DFT results

Si₀.₅Ge₀.₅(100)-2×1 surface with one hydrogen atom bonded to each end of every dimer, reaction Ge-H* + GeCl4 → Ge-Cl* + GeHCl3, in-plane cell area 1.22 nm²; optB88-vdW//r2SCAN+rVV10 (remark: not checked against measurements; one random arrangement of the alloy); reaction energy from the separated reactants to the adsorbed products -0.73 eV; overall energy change of reaction from isolated reactants to isolated products -0.33 eV; desorption energy of the gaseous by-product 0.39 eV